Calculations on cyclo[CH(SiI₃)CHCHCHCH]_ads → Cp_ads + SiI₃_ads on the Si-terminated (011) facet of RhSi (MnP prototype, cell axes b < a < c) with harmonic transition-state theory on RPBE//rev-vdW-DF2 (remark: a reactant or product has no intact minimum) yield a log10 k_fwd (s⁻¹) at 200 °C of 3.1, a log10 k_fwd (s⁻¹) at 300 °C of 5.1, a log10 k_fwd (s⁻¹) at 400 °C of 6.5 and a log₁₀ of the surface reaction probability per collision from the gas phase at 300 °C of -14.8.
Calculations on the reaction Rh(CH2CHCHCH2)(Cp)* → Rh(CH2CHCCH2)(Cp)* + H* on Rh(211) with harmonic transition-state theory on RPBE//rev-vdW-DF2 yield a log10 k_fwd (s⁻¹) at 200 °C of 1.8, a log10 k_fwd (s⁻¹) at 300 °C of 3.7, a log10 k_fwd (s⁻¹) at 400 °C of 5.1, a base-10 logarithm of the per-site reverse rate constant in s⁻¹ at 300 °C and unit coverages of -2.9 and a log₁₀ of the surface reaction probability per collision from the gas phase at 300 °C of -2.6.